Calculated properties

Q: What does DD-RSH-CAM give for interstitial Si in In4AsP3 (P-43m) (an ordered alloy) (remark: the guest may have taken a host atom's site; this charge state isn't settled)?
A: The distance from the Si atom to its nearest neighbour, P (charge +4) is 2.27 Å.

Q: What does HSE06 give for interstitial Si in zinc-blende GaP (F-43m) (remark: the guest may have taken a host atom's site)?
A: The distance from the Si atom to its nearest neighbour, P (charge 0) is 2.23 Å, the distance from the Si atom to its nearest neighbour, Ga (charge -1) is 2.33 Å and the distance from the Si atom to its nearest neighbour, Ga (charge -2) is 2.31 Å.